perovskite compound LaLuO3, film orientation (001), biaxial strain 0%, space group Pnma (No. 62), pseudocubic frame with a ≤ b
functional: r2SCAN+rVV10
remark: not checked against measurements; from finite fields, so perhaps 2-3% low
a-axis high-frequency permittivity ε∞: 4.32
bb component of the electronic dielectric tensor: 4.14
optical dielectric constant along the c axis: 4.32

B1-SrO/B1-BaO (110) superlattice, 2 and 1 cation planes in turn, stress-free, space group Immm, pseudocubic axes a ≤ b
functional: PBEsol
remark: the same calculation in PBEsol on the r2SCAN+rVV10 structure missed its lab check
a-axis high-frequency permittivity ε∞: 4.02
bb component of the electronic dielectric tensor: 4.02
optical dielectric constant along the c axis: 4.05

rutile TiO2, (001) film strained 50% of the way to the lattice of RuO2, space group P42/mnm, the ideal rutile cell's axes a ≤ b
functional: PBEsol
remark: the same calculation in PBEsol on the r2SCAN+rVV10 structure missed its lab check
a-axis high-frequency permittivity ε∞: 7.50
bb component of the electronic dielectric tensor: 7.50
optical dielectric constant along the c axis: 8.76

perovskite LaInO3, stress-free, space group Pnma, pseudocubic axes a ≤ b ≤ c
functional: LDA
remark: the same calculation in PBEsol on the r2SCAN+rVV10 structure missed its lab check
a-axis high-frequency permittivity ε∞: 4.79
bb component of the electronic dielectric tensor: 4.95
optical dielectric constant along the c axis: 4.95

rutile-structured TiO2 with 2 aluminum substituted for titanium and 1 missing oxygen atom per 16 formula units, film orientation: (101), in-plane lattice: clamped to SnO2, space group: P1, configuration: lowest in energy found, axes: ideal rutile cell
functional: PBEsol on r2SCAN+rVV10 geometries
remark: this method missed its lab check; the rutile cell can't hold a distortion that may lower it; for one orientation of the dopants
a-axis high-frequency permittivity ε∞: 5.67
bb component of the electronic dielectric tensor: 5.66
optical dielectric constant along the c axis: 7.19

Sn-alloyed CaTiO3 perovskite with 2 Sn on the Ti sublattice per 8 formula units, single SQS, zero stress, space group P21, pseudocubic axes with a ≤ b ≤ c
functional: PBEsol on r2SCAN+rVV10 geometries
remark: this method missed its lab check
a-axis high-frequency permittivity ε∞: 5.60
bb component of the electronic dielectric tensor: 5.60
optical dielectric constant along the c axis: 5.54

Y/Al co-doped SrTiO3 perovskite (2 Y replacing Sr and 2 Al replacing Ti per 8 f.u.), single SQS, zero stress, space group P1, pseudocubic axes with a ≤ b ≤ c
functional: PBEsol on r2SCAN+rVV10 geometries
remark: this method missed its lab check
a-axis high-frequency permittivity ε∞: 5.65
bb component of the electronic dielectric tensor: 5.59
optical dielectric constant along the c axis: 5.59

cell of 16 MgO formula units in the NaCl structure with 3 Be substituting for Mg, single SQS, zero stress, space group P1, pseudocubic axes with a ≤ b ≤ c
functional: LDA
remark: the same calculation in PBEsol on the r2SCAN+rVV10 structure missed its lab check
a-axis high-frequency permittivity ε∞: 3.16
bb component of the electronic dielectric tensor: 3.18
optical dielectric constant along the c axis: 3.13

TiO2 (rutile), (100) film strained 50% of the way to the lattice of RhO2, space group Pnn2, the ideal rutile cell's axes
functional: PBEsol
remark: the same calculation in PBEsol on the r2SCAN+rVV10 structure missed its lab check
a-axis high-frequency permittivity ε∞: 7.43
bb component of the electronic dielectric tensor: 7.34
optical dielectric constant along the c axis: 8.34

perovskite-type SrTiO3/BaTiO3 superlattice with (001) interfaces, 2 and 2 cation planes in turn, stress-free, space group Cm, pseudocubic axes a ≤ b
functional: PBEsol on r2SCAN+rVV10 geometries
remark: this method missed its lab check
a-axis high-frequency permittivity ε∞: 6.10
bb component of the electronic dielectric tensor: 6.10
optical dielectric constant along the c axis: 5.99

perovskite BaTiO3 with 7 Sn for Ti in 8 formula units, one quasi-random cell, stress-free, space group Pm-3m, pseudocubic axes a ≤ b ≤ c
functional: PBEsol on r2SCAN+rVV10 geometries
remark: this method missed its lab check
a-axis high-frequency permittivity ε∞: 4.97
bb component of the electronic dielectric tensor: 4.97
optical dielectric constant along the c axis: 4.97

perovskite SrTiO3 with 2 Hf for Ti in 8 formula units, one quasi-random cell, stress-free, space group Cc, pseudocubic axes a ≤ b ≤ c
functional: PBEsol on r2SCAN+rVV10 geometries
remark: this method missed its lab check; functionals give different space groups
a-axis high-frequency permittivity ε∞: 5.65
bb component of the electronic dielectric tensor: 5.65
optical dielectric constant along the c axis: 5.36